First-principles data

The point defect Ga$_{\mathrm{Sn}}$ in TaSnS$_{3}$Se (Pm) (site fraction 1/4) was studied in rev-vdW-DF2, where its substitutional energy equals -0.2 eV.
ordered K$_{2}$Se$_{2.5}$S$_{0.5}$ (Cm) was studied in PET-MAD-S 1.6 (machine-learned potential), where its transverse elastic wave velocity in the polycrystal equals 1.703 km/s and its θ$_{D}$ from elastic constants equals 179.9 K.
Within DFT-PBEsol, the (010) surface plane of Ta$_{2}$WMo$_{2}$ (Fmmm) (4.6 Å thick film) is found to have a surface energy per unit area of 3.0 J m⁻².
Within DFT-PBE, the neutral point defect Sb$_{\mathrm{Al}}$ (next to 3 As and 1 Sb) in Al$_{5}$PAs$_{2}$Sb$_{2}$ (Cm) (30-atom supercell) is found to have a mean outward displacement of first-shell atoms from the defect site of 0.282 Å and a largest host-atom relaxation distance of 0.296 Å.
Within DFT-PBEsol, Li$_{3}$Cl$_{2}$Br (Immm) is found to have a length of lattice vector a of 3.662 Å, a cell length b of 5.197 Å, a length of lattice vector c of 10.99 Å, a mass density of 2.724 g/cm3, a mean NN distance of 2.534 Å and a mean bond length at the Li site for 6-fold coordination of 2.594 Å.
Within DFT-PBEsol, the (010) surface plane of AuAlC$_{2}$N$_{4}$ (C2/m) (4.8 Å thick film) is found to have an E$_{vac}$ − E$_{VBM}$ of 5.6 eV.
Ga substituting for Si (site 1 of 8) in Ti7PtSi8 (Pm) (1 in 16) was studied in PET-OMAD-S (machine-learned potential), where its substitutional energy equals 0.4 eV.
The (100) surface plane of YNi$_{2}$Si$_{2}$ (I4/mmm) (5.9 Å thick film) was studied in DFT-PBE, where its workfunction equals 4.2 eV.
Within BLYP, rock-salt ZnO (Fm-3m) is found to have a calculated maximum gap around the Fermi energy of 0.920 eV and a calculated E$_{gap}$ (HOMO-LUMO) of 0.920 eV. In the lab, ZnO (hexagonal) shows a band gap of 3.2 eV (300 K, direct).
NiAuCu$_{2}$In$_{2}$ (P3m1) was studied in MACE-MPA-0 (machine-learned potential), where its average volume per atom equals 16 Å3/atom.
A sheet of 4H-SnS2 (P63mc) (1 layer) was studied in PBE+D3(BJ), where its cleavage energy equals 0.3 J m⁻².
Within DFT (r2SCAN), a sheet of TaMoSe4 is found to have a workfunction of 5.6 eV.